Calculations on a 6-atom nickel nucleus on the surface of monolayer MoTe<sub>2</sub> (most stable configuration found, no reaction with the surface) with rev-vdW-DF2 (remark: the same calculation in r2SCAN+rVV10 missed its lab check; an atom lies within the surface; includes the cost of raising sunken adatoms to the surface; rests on an intact structure that is metastable against reacting with the surface) yield an energy gain per atom on clustering of isolated adatoms (positive if clustering is favorable) of -0.57 eV and an energy required to detach a single atom from the cluster onto the bare surface as an isolated adatom of -0.17 eV.
With HSE, we obtain for the Al–Al complex (Al<sub>B</sub>–Al<sub>B</sub>) in hexagonal BN (at the measured lattice, charge +1, spin 1/2, about C2 symmetry, nucleus: Al with 4 N at 1.75 to 2.02 Å, part of the defect, 1.8 Å from the atom with the most spin, mean of 2 alike) (remark: the isotropic part lacks core polarization) a ²⁷Al principal hyperfine constant A<sub>ii</sub> (smallest in magnitude) of -30.4 MHz, an intermediate-magnitude principal value of the ²⁷Al hyperfine tensor of -39.0 MHz and a largest-magnitude principal component of A(²⁷Al) of -39.7 MHz.
With optB88-vdW//rev-vdW-DF2, we obtain for the reaction Ti(N(CH3)2)2(Cp)* → Ti(N(CH3)2)2* + (Cp)* on Si/Ti-terminated C54-TiSi2(131) (axes a < b < c) (remark: the same calculation in rev-vdW-DF2 missed its lab check) a forward activation barrier from the adsorbed reactant of 2.01 eV.
With r²SCAN+rVV10//rev-vdW-DF2, we obtain for solid Bi(C3HF6O)3(py)2 (C3HF6O has SMILES [O-]C(C(F)(F)F)C(F)(F)F) (crystal of discrete molecules, P32, 3 f.u. per primitive cell) (remark: the same calculation in rev-vdW-DF2 missed its lab check on differences between like compounds) a sublimation energy excluding zero-point and thermal contributions of 181.9 kJ/mol and a ΔH<sub>sub</sub>(298 K) of 176.4 kJ/mol.
Calculations on an O atom (bonded to 2 In and 2 Zn; 1.64 Å from the defect) at an O vacancy holding two H (charge +2; as one H on metal and a hydroxyl; the missing O was bonded to 3 In and 1 Zn; nearest metals In at 2.1 Å, In at 2.2 Å, Zn at 2.7 Å, In at 2.7 Å and Zn at 2.9 Å) in non-crystalline In–Ga–Zn oxide with [In]:[Ga]:[Zn] = 3:1:1 with r²SCAN (remark: not checked against measurements; a learned potential made the glass; without the cell's charged background, about 0.2 eV higher per unit of positive charge; with the core hole its sign may differ) yield an initial-state ΔBE(O 1s) vs. the O mean in the defect-free film of 0.31 eV and a change in the atom's initial-state O 1s binding energy on introducing the defect of 0.39 eV.
Calculations on gaseous MgPh2 (name: diphenylmagnesium) with ωB97M-V//ωB97X-D3(BJ) yield a weight of C-centered 2p orbitals in the vertical-ionization hole orbital of 79 %, a weight of C-centered 2s orbitals in the vertical-ionization hole orbital of 12 %, a weight of H-centered 1s orbitals in the vertical-ionization hole orbital of 4 %, a contribution from outside the free atoms' occupied shells to the orbital emptied by vertical ionisation of 4 % and a root-mean-square orbital radius r<sub>rms</sub> of the electron removed by vertical ionization of 2.5 Å.
With RPBE+D4, we obtain for Ta at the coincidence interface of Ru(0001) with two sheets of graphene (one solute atom per 0.82 nm², matched at 13:16 surface cells, rotated by 13.9°, graphene strained by -1% and -1%) (remark: not checked against measurements; an idealized interface, with no sites tried inside the graphene; its dispersion energy is unsure; its electronic state is unsure) an E<sub>seg</sub>,min (from a bulk Ru substitutional site, negative if bound) of -0.12 eV.
With r²SCAN ΔSCF on r²SCAN+rVV10 geometries, we obtain for a C atom (in a molecule with no bond to the surface; bonded to 3 H and N; one of 2 alike) of intact adsorbed SiH3(NMe2) on (101) surface of α-cristobalite SiO<sub>2</sub> with a single-silanol density of 4.9 nm⁻² (at a coverage of 0.61/nm²) (remark: its lab check passed, but had no case like this) a C 1s binding energy (referenced to the vacuum level of the adsorbate-free surface, calibrated to one measured line) of 291.50 eV.
Calculations on the reaction As-Se + HF → As-F + H-Se of one molecule with one As-Se bond in amorphous As2Se3 (at one 2.41 Å bond picked as typical, with the attacked As bonded to 3 Se, and the leaving Se to 2 As at an angle of 94° to the bond, with the molecule beside it, before it reacts) with r²SCAN+rVV10 (remark: a learned potential made the glass) yield a q<sub>Bader</sub>(attacked As) of 0.52 e, a Bader charge on the leaving Se atom of -0.34 e, a Bader charge q of the F from the incoming molecule of -0.82 e and a Bader charge q(H) of the transferred atom of 0.72 e.
Calculations on the Sn–In complex (Sn<sub>Si</sub>–In<sub>Si</sub>) in Si (spin-polarized, total moment 1 μB at charge state 0 and 0 μB at charge state -1) with HSE (remark: the pair isn't bound at some charges) yield a total mass-weighted distortion ΔQ (0/-1) of 1.52 amu^½ Å and a maximum ionic displacement between the 0 and -1 charge states of 0.08 Å.
With LAK ΔSCF on r²SCAN geometries, we obtain for the nearest metal to an H on metal at an O vacancy holding one H (charge -1; with two electrons trapped on metals) in non-crystalline In–Ga–Zn oxide with [In]:[Ga]:[Zn] = 1:3:6 (remark: not checked against measurements; a learned potential made the glass; without the cell's charged background, about 0.2 eV higher per unit of positive charge; most sites may ionize in a larger cell; most sites are probably less stable than at charge +1) an average Ga 2p binding energy shift for 11 sites occupied by Ga, with respect to the Ga average in the defect-free film of 0.06 eV, a minimum Ga 2p core-level binding-energy shift over 11 Ga sites (relative to the Ga mean in the defect-free film) of -0.31 eV and a highest gallium 2p binding-energy shift among the 11 sites occupied by gallium, with that element's mean in the defect-free film taken as zero of 0.50 eV.
Calculations on Ca2Pt2Cd (Immm) with r²SCAN + spin-orbit coupling (remark: not checked against measurements) yield a total Fermi surface area, summed over both spins of 19.1 Å⁻², a Fermi velocity averaged over the Fermi surface of 7.19 ×10⁵ m/s and a density of states at the Fermi level of 0.391 states/(eV atom).
Calculations on O on Se's site next to interstitial H in 2H-WSe2 (P63/mmc) (2H polytype, at the measured lattice, charge +1, C3v symmetry, local vibrational mode: the highest of 4, mainly a stretch of O-H) with r²SCAN yield a KE(defect H)/KE(mode) of 0.94, a KE(defect O)/KE(mode) of 0.06 and a polar angle θ of the displacement relative to c (defect H) of 0 °.
With HSE06 on r²SCAN geometries, we obtain for an O atom (bonded to 3 In and 1 Zn; 2.95 Å from the defect) at an O vacancy holding two H (charge +2; as one H on metal and a hydroxyl; the missing O was bonded to 2 In and 2 Zn; nearest metals Zn at 1.8 Å, In at 2.4 Å, In at 2.4 Å, Zn at 2.8 Å and Zn at 3.6 Å) in indium zinc oxide (amorphous, 1 In per 5 Zn) (remark: such values missed their lab check; a learned potential made the glass) a nuclear quadrupole coupling constant C_Q of ¹⁷O of 2.59 MHz.
Calculations on a surface Ga atom (bonded to 3 N, and to F of the adsorbate; 0.1 Å below the adsorbate-free surface's top heavy atom; Ga-N 1.83 to 1.93 Å, Ga-adsorbate F 1.98 Å) beside intact adsorbed WF6 on clean GaN(10-10) surface (at a coverage of 1.01/nm²) with r²SCAN on r²SCAN+rVV10 geometries (remark: partly dissociated, with a bond stretched by over 18%) yield a ground-state q<sub>Bader</sub>(Ga) of 1.67 e and a Ga Bader charge (core-hole state, incl. hole charge) of 2.00 e.
Calculations on AlH(CH<sub>3</sub>)<sub>2</sub>* → Al(CH<sub>3</sub>)<sub>2</sub>* + H* on Al-terminated θ-CuAl<sub>2</sub>(001) with 9.6 Cl/nm² preadsorbed (surface cell area 1.46 nm²) with rev-vdW-DF2 (remark: this method missed its lab check on clean surfaces' barriers; the surface itself rearranges; the layer rearranges into a higher form than its reference, and a lower one may exist; the layer has a lower arrangement that the search missed; may include a further rebuilding of the surface) yield a forward activation barrier from the adsorbed reactant of 0.25 eV.
With r²SCAN ΔSCF, we obtain for the H–vacancy complex (H<sub>i</sub>–V<sub>O</sub>) in wurtzite BeO (charge -1, atom: Be with 4 O at 1.60 to 1.65 Å, 3.1 Å from the defect) (remark: such values missed their lab check, which had only other elements; functionals differ on Be's initial-state shifts) an initial-state contribution to the Be 1s core-level shift relative to the perfect crystal of -0.73 eV and a final-state term of the Be 1s CLS (referenced to the defect-free bulk) of -0.03 eV.
Calculations on an O atom (bonded to 3 Ga at 1.81 to 1.95 Å) in amorphous Ga2O3 (defect-free, quenched sample 6) with r²SCAN (remark: such values missed their lab check; a learned potential made the glass) yield a nuclear quadrupole coupling constant C_Q of ¹⁷O of 4.23 MHz and a η<sub>Q</sub> of 0.78.
Calculations on AlCpI2 adsorbed on Al-terminated D023-ZrAl3(110) with optB88-vdW//rev-vdW-DF2 (remark: the same calculation in rev-vdW-DF2 missed its lab check; some starts fell apart, so it may be short-lived) yield an adsorption energy (negative values indicate binding) of -2.47 eV and a formation energy relative to Al(s), CH<sub>4</sub>(g), HI(g) and H<sub>2</sub>(g) of 1.21 eV.
With r²SCAN-D4//ωB97X-D3(BJ), we obtain for the pre-reaction complex of the gas-phase protolysis MoO(OH)Cl<sub>3</sub> + H<sub>2</sub>O → MoO(OH)<sub>2</sub>Cl<sub>2</sub> + HCl (total electron spin 0) (remark: not checked against measurements) a ΔH(298 K) relative to separated reactants of -61.5 kJ/mol.
Calculations on an O atom (bonded to 1 In, 1 Ga and 2 Zn; 3.31 Å from the defect) at an O vacancy holding two H (charge +2; as one H on metal and a hydroxyl; the missing O was bonded to 1 In and 2 Zn; nearest metals Zn at 1.9 Å, Zn at 2.0 Å, In at 2.1 Å, In at 3.3 Å and Ga at 3.4 Å) in non-crystalline In–Ga–Zn oxide with [In]:[Ga]:[Zn] = 3:1:2 with r²SCAN (remark: such values missed their lab check; a learned potential made the glass) yield a nuclear quadrupole coupling constant C_Q of ¹⁷O of 1.67 MHz and a η<sub>Q</sub> of 0.23.
With r²SCAN on HSE06 geometries, we obtain for the Zn–C complex (Zn<sub>Al</sub>–C<sub>O</sub>) in alpha-Al<sub>2</sub>O<sub>3</sub> (R-3c) (charge -1, spin 1, about C1 symmetry, nucleus: O with 4 Al at 1.84 to 1.97 Å, 2.71 Å from the atom with the most spin) (remark: in a test radical the isotropic part was over 25% off the all-electron value) an isotropic hyperfine parameter a for ¹⁷O of -14.8 MHz and an electron–nuclear dipolar coupling constant T for ¹⁷O (A∥ = A<sub>iso</sub> + 2T) of -3.39 MHz.
Calculations on interstitial H near the a-Y<sub>2</sub>O<sub>3</sub>/a-SiO<sub>2</sub> interface (on the amorphous Y<sub>2</sub>O<sub>3</sub> side of interface 2 at 5.6 Å, 1 O + 1 Y neighbours in the +1 state and 4 Y in the -2 state) with TASK (remark: one site in one model; shallow levels aren't counted; its depth differs with its charge) yield a stable charge state q at E<sub>F</sub> = E<sub>V</sub> (amorphous Y<sub>2</sub>O<sub>3</sub>) of 1 e and an equilibrium charge state at E<sub>F</sub> = E<sub>C</sub> in a-Y<sub>2</sub>O<sub>3</sub> of -2 e.
With RPBE on rescaled r²SCAN geometries, we obtain for a free-standing 1.99 nm thick (001) film of Al3Hf (I4/mmm) (D022 structure, 9 atomic layers, both faces Al-terminated, 300 K, current along [110]) (remark: not checked against measurements) a G<sub>ball</sub>/W of 10.9 G₀/nm, a ballistic electrical conductance divided by cross-section area of 0.418 ×10¹⁵ S/m², a ballistic conductance per area normalized to the bulk value of 0.920 and a (σ/τ)/(σ/τ)_bulk at equal constant τ of 0.668.
Calculations on Mo interface diffusion at the Ru(0001) ∥ TiN(111) CSL interface (N termination) (lattices matched 16:13 by surface cells, in-plane rotation 13.9°, TiN lattice strained to fit by 0.3% and 0.3%) with RPBE (remark: the same calculation in r2SCAN missed its lab check; an idealized interface) yield a diffusion activation energy along [2-1-10], including any defect formation of 3.09 eV, a diffusion activation energy along [01-10], including any defect formation of 3.09 eV, an activation energy in the easiest direction minus the bulk value of -1.81 eV and a Q<sub>gb</sub> − Q<sub>v</sub> + E<sub>seg</sub> (minimum over directions, E<sub>seg</sub> < 0 for segregation) of -2.76 eV.
With rev-vdW-DF2, we obtain for a cluster of 3 Sb atoms on a single layer of 1T-HfS<sub>2</sub> (unreacted adsorbed state) (remark: the same calculation in r2SCAN+rVV10 missed its lab check) an E(heaped or upright) − E(flat-lying) of 1.20 eV.
Calculations on the band of the rock of CH3 bonded to Pt (6 modes per cell) at the reacting site after the step Pt(MeCp)Me3 → C9H15Pt* + H* (Pt(MeCp)Me3 dissociates at a C-H bond of the ring's methyl) on pristine Ru(0001) (cell area 1.0 nm²) with r²SCAN+rVV10 (remark: not checked against measurements; the product may have lower forms) yield a per-cell infrared absorption intensity for light polarized normal to the surface of 8.7 km/mol.
Calculations on the etch step H(g) → H (on the site's neighbour Si), with the surface's Si-Si parted (the first reaction of H• near the Ge-Si back bond of (*Ge)(*Si)(*SiCl)GeCl) on Cl-terminated Si<sub>0.5</sub>Ge<sub>0.5</sub>(100)-(2×1) with one Cl per dimer atom (near the site: one Si that starts bonded to Si at 2.35, Si at 2.37, Si at 2.38 and Ge at 2.41 Å, 1.22 nm² cell) with rev-vdW-DF2//r²SCAN+rVV10 (remark: r2SCAN+rVV10 missed its lab check on barriers; another bond may react more easily; one random arrangement of the alloy; semilocal DFT tends to lower or remove radicals' barriers; the saddle may be that of another motion) yield a ΔE‡ relative to the adsorbed reactants of 0.02 eV, a transition-state energy minus the sum of the isolated reactant energies of -0.05 eV, a backward barrier of 1.09 eV and an overall E<sub>a</sub> (max. rise from any state to a later state) of 0.02 eV.
Calculations on a Si interstitial defect (Si<sub>i</sub>) in hexagonal HfB<sub>2</sub> (P6/mmm) with RPBE on r²SCAN geometries (remark: not checked against measurements; may not be converged with the cell's size; it pushes an atom of B off its site) yield a solution energy of Si relative to bulk Si of 8.13 eV.
Calculations on the reaction Rh(CO)* → Rh* + CO* on Si-terminated MnP-type RhSi(011) (axes b < a < c) precovered with 15.2 Si per nm² (surface cell area 1.58 nm²) with RPBE//rev-vdW-DF2 (remark: the surface itself rearranges; the clean surface was searched harder than the layer; the top lies below the separated reactants or products) yield a transition-state destabilization relative to the clean surface, both energies referenced to the gas (positive = less stable) of -1.04 eV.
Calculations on the aqueous conversion of [La(C2H4NO2)(OH)(H2O)7]⁺ (tricapped trigonal prismatic, singlet, ligand bound by 1 carboxyl O) to [La(C2H4NO2)(OH)(H2O)6]⁺ (dodecahedral, singlet, ligand bound by 1 carboxyl O) (balanced by liquid water; ligand, in any protonation state: glycinate) with ωB97M-V/SMD//B3LYP-D4 with no outer waters (remark: not checked against measurements) yield a standard Gibbs energy change (ΔG°, 25 °C) of -3.3 kJ/mol.
With r²SCAN on r²SCAN+rVV10 geometries, we obtain for a C atom (bonded to 3 H and C; one of 2 alike) of intact adsorbed SiH3(NEt2) on bare Mo(110) surface (at a coverage of 0.89/nm²) (remark: at best metastable, as a reacted form is lower) a ground-state q<sub>Bader</sub>(C) of -0.02 e and a max–min spread in initial-state C 1s chemical shifts among like atoms of 0.15 eV.